First-principles data

[r2SCAN] Au4SnSiSb2 (Imma): incompressibility = 95 GPa
[PBEsol] orthorhombic Cr3Fe2Ir4 (Immm, orthorhombic) (remark: not the ground state; doubtful): incompressibility = 215 GPa
[PBEsol] hexagonal Y6PdBi2 (P-62m, hexagonal): incompressibility = 62 GPa
[SevenNet-l3i5 (machine-learned potential)] orthorhombic BaCa2MgSe4 (Cmcm, orthorhombic): incompressibility = 42 GPa
[PBEsol] triclinic SrAsP2 (P-1, triclinic): incompressibility = 49 GPa
[LDA] tetragonal BaAuIn2Ge (I4mm, tetragonal): incompressibility = 65 GPa
[PET-OMat-S (machine-learned potential)] monoclinic Rh4Al3GaGe2 (Cm, monoclinic): incompressibility = 143 GPa
[PET-OMat-S (machine-learned potential)] monoclinic HfNb2WC4 (Cm, monoclinic): incompressibility = 282 GPa
[SevenNet-l3i5 (machine-learned potential)] Mg2CdHf3N6 (P31m): incompressibility = 165 GPa
[PET-MAD-S 1.6+D3(BJ) (machine-learned potential)] orthorhombic Rb2PdCl3I (Amm2, orthorhombic): incompressibility = 14 GPa
[PET-MAD-S 1.6 (machine-learned potential)] hexagonal W4Mo3C7 (P-6m2, hexagonal): incompressibility = 309 GPa
[MACE-MPA-0 (machine-learned potential)] trigonal AgCu2 (P3112, trigonal): incompressibility = 112 GPa
[PET-OMAD-S (machine-learned potential)] TiCu2Al (P63/mmc): incompressibility = 131 GPa
[PET-OMat-S (machine-learned potential)] tetragonal Ag2FeCuAs2O8 (P-4, tetragonal) (remark: doubtful: it relaxed to a cell whose proportions differ from the given one's by over 8%): incompressibility = 50 GPa
[PET-MAD-S 1.6 (machine-learned potential)] Sc2Sn5Ge (Amm2): incompressibility = 58 GPa
[PBEsol] monoclinic La3Ru2Cu4 (C2/m, monoclinic): incompressibility = 88 GPa
[PBEsol] trigonal In4P2AsSb (P3m1, trigonal): incompressibility = 56 GPa
[PBEsol] trigonal TaWMo2P4 (P3m1, trigonal): incompressibility = 236 GPa
[PBEsol] rhombohedral YPt2Al (R-3m, rhombohedral): incompressibility = 118 GPa
[r2SCAN] Y4InS3 (I4/mmm): incompressibility = 79 GPa
[PBEsol] tetragonal LaRu2SiAs (I4mm, tetragonal): incompressibility = 140 GPa
[PBEsol] tetragonal SrPtAgGa2 (P4/nmm, tetragonal): incompressibility = 86 GPa
[PBEsol] tetragonal Ta3Ru2Al (P4/mmm, tetragonal): incompressibility = 202 GPa
[PBEsol] CaAuMg2Ga (Fmm2): incompressibility = 52 GPa
[PBEsol] tetragonal CaLaCo4Ge4 (P4/mmm, tetragonal): incompressibility = 116 GPa
[PBEsol] hexagonal Y2Fe3Al (P63/mmc, hexagonal): incompressibility = 110 GPa
[r2SCAN] monoclinic Na3LiH4Se4 (P2, monoclinic): incompressibility = 13 GPa
[PET-MAD-S 1.6 (machine-learned potential)] monoclinic Sc3AsSe2 (C2/m, monoclinic): incompressibility = 82 GPa
[PBEsol] tetragonal Ba4Sr2AlGaO2 (I4/mmm, tetragonal): incompressibility = 38 GPa
[PET-OMat-S (machine-learned potential)] rhombohedral IrCo2Al4 (R-3m, rhombohedral): incompressibility = 149 GPa
[PET-OMat-S (machine-learned potential)] orthorhombic ferric antimonate (Cmmm, orthorhombic): incompressibility = 176 GPa
[PET-OMat-S (machine-learned potential)] orthorhombic Cu4Cd2TiSnSe4Te4 (Amm2, orthorhombic): incompressibility = 50 GPa